{"compound": "dried a-SiO2 with strained, exposed Si atoms and 1.4 free OH groups per nm²", "system": "O atom (bonded to H and C; donating an H bond to O) of intact adsorbed acetic acid, coverage 0.69 × 10¹⁴ cm⁻²", "method": "r²SCAN ΔSCF on r²SCAN+rVV10 geometries", "remark": "its lab check passed, but had no case like this; one small patch, and a learned potential made the glass; the surface is metastable, as it has a lower form; at best metastable, as a reacted form is lower", "core-level O 1s binding energy (from the vacuum level of the adsorbate-free surface, calibrated to one measured line) [eV]": 540.34, "core-level O 1s binding-energy shift (relative to the substrate's own line) [eV]": 2.18, "initial-state part of the O 1s shift (relative to the substrate's own line) [eV]": 2.07, "final-state (screening) part of the O 1s shift (relative to the substrate's own line) [eV]": 0.11}